{"compound": "LiPt₃Sr₂As₄", "space_group": "#115", "system": "on the lattice of Sr2Pt3LiSb4", "method": "PBEsol", "remark": "doubtful", "density of states within about 0.2 eV of the Fermi level [states/eV per atom]": 0.353}
{"compound": "YbI2", "space_group": "Pnnm", "method": "r2SCAN", "volume [Å³ per atom]": 40}